First-principles data

orthorhombic GaB2As3 (Imm2, orthorhombic), (100) face, 5.4 Å thick film | DFT (PBE) | surface energy γ: 0.9 J/m^2